First-principles data

[r2SCAN] monoclinic Tl2PdHgCl6 (C2/m): directional harmonic mean hole mass ⟨1/m_h*⟩⁻¹ = 2.085 mₑ
[HSE06+D3(BJ)] monoclinic ordered PtS1.25Te0.75 (Pm): calculated band gap = 0.00 eV
[r2SCAN+D3(BJ)] monoclinic Ga3AlSiO8 (Cm), fluorine at the oxygen position (site 2 of 8), site fraction 1/16: ΔE_sub = 2.05 eV
[HSE06] SrBi2S4 (Cmcm): calculated widest DOS gap near the Fermi level E_F = 1.583 eV, calculated electronic gap between occupied and empty levels = 1.583 eV
[PBEsol] monoclinic BaSr2Mn2Si4O14 (C2), neutral manganese vacancy (4-fold site), 46 atoms per supercell (remark: doubtful): calculated widest DOS gap near the Fermi level E_F = 0.320 eV
[HSE06] monoclinic LiBa2AlS4 (P21/m), chlorine at the sulfur position (site 1 of 3), site fraction 1/16: calculated widest DOS gap near the Fermi level E_F = 3.247 eV, calculated electronic gap between occupied and empty levels = 0.000 eV
[PBEsol] La3BiTe2 (C2/m): mean density of states in a window of roughly ±0.4 eV centred on E_F = 0.600 states/eV per atom, arithmetic mean of the Voigt and Reuss shear moduli = 27.83 GPa, isotropic Young's modulus in the Voigt–Reuss–Hill (VRH) scheme = 72.07 GPa, ν_H = 0.295, longitudinal wave speed c_L in a polycrystal = 3.627 km s⁻¹, polycrystalline shear wave velocity = 1.956 km s⁻¹
[r2SCAN+rVV10] (11-20) rhombohedral K4ZnSb2 surface (R-3m), 14.8 Å thick film: calculated min. direct gap = 0.833 eV